Task: estimate the RPBE//rev-vdW-DF2 result for C2H5-precovered Ru(10-15) (5.9 C2H5 per nm²) with adsorbed CH3O (1.35 nm² cell) (remark: the same calculation in rev-vdW-DF2 missed its lab check on clean surfaces; the layer rearranges into a higher form than its reference, and a lower one may exist; the layer has a lower arrangement that the search missed; the search may have missed a lower arrangement of the layer).
Answer: formation energy (against CH4(g), H2O(g) and H2(g)) 2.29 eV and change in adsorption energy from the clean surface (positive if weaker) 1.63 eV

Task: estimate the HSE06 (relaxed in HSE06) result for a-In2O3 with interstitial O (mean over sites, Fermi level at the conduction band minimum, against ½O2) (remark: a learned potential made the glass; not checked against measurements, and a related check on crystals missed).
Answer: formation energy (charge -1) 0.58 eV and formation energy (charge -2) -0.37 eV

Q: What does optB88-vdW//rev-vdW-DF2 give for CH3O(ads) on Rh(111) precovered with cyclopentadienyl (Cp) groups at 1.9 per nm² (1.57 nm² cell) (remark: the same calculation in rev-vdW-DF2 missed its lab check on clean surfaces)?
A: The formation energy (against CH4(g), H2O(g) and H2(g)) is 0.90 eV.

Task: estimate the optB88-vdW//rev-vdW-DF2 result for acac adsorbed on Al-terminated NiAl(100) (acac: acetylacetonate) (remark: the same calculation in rev-vdW-DF2 missed its lab check).
Answer: formation energy (against CH4(g), H2O(g) and H2(g)) 1.38 eV